Simulation summary

According to PET-OMat-S (machine-learned potential), hexagonal Fe1 Ga2 Si1 in P63/mmc, no. 194 ((0001) biaxial strain, ε_∥ = -3.6%, ε_⊥ = 0) has a lowest optical phonon frequency at Γ (imaginary shown as negative) of 110.0 cm^-1.